{"compound": "glassy Zr2Al2O7", "system": "one N2 molecule", "method": "PBE0-D3(BJ) on r2SCAN+rVV10 geometries", "remark": "not checked against measurements; a learned potential made the glass; for the intact gas, which may also react with the glass", "E_sol (most stable site, vs. free gas, < 0 if bound, median of 5 cells) [eV]": 1.27}
{"compound": "insertion reaction CuI + SiCl2 → Cu(SiCl2I) in the gas phase", "method": "r2SCAN-D4//ωB97X-D3(BJ)", "remark": "the same calculation in ωB97M-V missed its lab check on activation energies", "TS enthalpy at 298 K relative to separated reactants (singlet pathway, step 2 of 2) [kJ/mol]": -128.2}
{"compound": "clean TiN(100)", "system": "reaction InMe3 → InMe2* + Me* (dissociative adsorption), surface cell area 1.16 nm²", "method": "transition-state theory on rev-vdW-DF2//r2SCAN+rVV10", "remark": "r2SCAN+rVV10 missed its lab check on barriers; a structure isn't fully relaxed", "log10 of the rate constant in s⁻¹ from the adsorbed state at 100 °C": 4.3, "log10 of the rate constant in s⁻¹ from the adsorbed state at 200 °C": 6.1, "log10 of the rate constant in s⁻¹ from the adsorbed state at 300 °C": 7.2, "log10 of the rate constant in s⁻¹ from the adsorbed state at 400 °C": 8.0}
{"compound": "ordered Hf0.5Zr0.5O2", "space_group": "Pc, #7", "system": "(V_O–V_O) defect complex, two O sites: 2 Hf + 1 Zr at d̄ = 2.11 Å, and 2 Hf + 2 Zr at d̄ = 2.19 Å, M = 0 μB (q = -2), 1 μB (q = -3)", "method": "hybrid DFT (HSE06)", "remark": "one charge is never the lowest (negative U); the carrier changes its orbital on the way; such barriers missed their lab check, and real ones can be far lower", "electron capture barrier Eb (classical, CCD, initial charge state q = -2) [eV]": 0.09, "Marcus barrier height for electron trapping at the defect with charge -2 [eV]": 0.08}
{"compound": "non-crystalline Ga-Zn oxide of metal composition Ga:Zn = 2:1", "system": "Zn atom (bonded to 4 O; 3.37 Å from the defect) at an O vacancy holding one H (charge +1; as H on metal; the missing O was bonded to 2 Ga and 2 Zn; nearest metals Zn at 1.9 Å, Ga at 1.9 Å, Zn at 2.4 Å, Ga at 2.4 Å and Zn at 3.4 Å)", "method": "LAK on r2SCAN geometries", "remark": "such values missed their lab check; a learned potential made the glass", "C_Q(⁶⁷Zn) [MHz]": 17.2}
{"compound": "SiO2 on Si0.75Ge0.25(110) strained to Si", "system": "Si atom (bonded to 1 O at 1.87 Å and 3 Si at 2.34 to 2.38 Å; 2.5 Å from the defect's centre; 0.8 Å into the Si0.75Ge0.25 from the interface) at interstitial H (charge +1; 1.2 Å into the amorphous SiO2 from the interface) in a stack", "method": "HSE06 ΔSCF", "remark": "atoms' shifts narrowly missed their lab check; one small model of the interface; the frozen core made Si's shifts 12% too large in test molecules", "XPS binding-energy shift of Si 2p from the same atom's defect-free value [eV]": 0.84}
{"compound": "polar orthorhombic HfO2", "space_group": "Pca2_1, #29", "system": "(Ti_Hf–V_O) defect complex, charge -2, spin 1, on the O site with 4 Hf at a mean 2.18 Å, about C1 symmetry, nucleus: Ti with 6 O at 2.19 to 2.36 Å, part of the defect and with the most spin", "method": "DD-PBE0 on HSE06 geometries", "remark": "not checked against measurements; the electron may be partly the host's own", "nuclear quadrupole coupling constant CQ of ⁴⁷Ti [MHz]": -27.0}
{"compound": "initially bare rutile SnO2(110), after replacing 3.1 O per nm² by 2 Br each", "system": "reaction O(surface) + Br2(g) → 2 Br(surface) + 1/2 O2(g), 1.29 nm² cell", "method": "rev-vdW-DF2//r2SCAN+rVV10", "remark": "not checked against measurements; sensitive to the slab's thickness", "mean energy change of the reaction on going from zero to this coverage [eV]": -0.38}
{"compound": "Bi substituted at the Ru position in non-crystalline Ru50Ta50", "system": "site-averaged", "method": "DFT (r2SCAN)", "remark": "a learned potential made the glass", "Bi Bader charge [e]": -0.30, "volume enclosed by the zero-flux surfaces around Bi [Å3]": 20.1, "m_Bi [Bohr magnetons]": 0, "first-neighbour distance of the Bi atom [Å]": 2.69}
{"compound": "α-MoTe2", "system": "I_Te center, μi = μi(pure element) for every species", "method": "r2SCAN+rVV10 with HSE06 band edges", "remark": "not checked against measurements", "formation energy ΔEf with the Fermi level at the center of the bandgap [eV]": 0.75, "defect charge state q (EF at midgap) [e]": 1}
{"compound": "amorphous In2O3", "system": "O atom (bonded to 3 In; 3.55 Å from the defect) at interstitial H (charge +1; as a hydroxyl; nearest metals In at 2.6 Å, In at 2.7 Å, In at 3.1 Å, In at 3.3 Å and In at 3.4 Å)", "method": "LAK on r2SCAN geometries", "remark": "such values missed their lab check; a learned potential made the glass; includes a lasting rearrangement of the glass", "¹⁷O NMR quadrupolar coupling parameter C_Q [MHz]": 5.58}
{"compound": "CHCNH2 on Co/Si-terminated CoSi2(110)", "method": "r2SCAN+rVV10//rev-vdW-DF2", "remark": "the same calculation in rev-vdW-DF2 missed its lab check on binding energies", "G_ads (harmonic), 10 Pa, 200 °C [eV]": -1.85, "G_ads (harmonic), 10 Pa, 300 °C [eV]": -1.56, "G_ads (harmonic), 10 Pa, 400 °C [eV]": -1.28}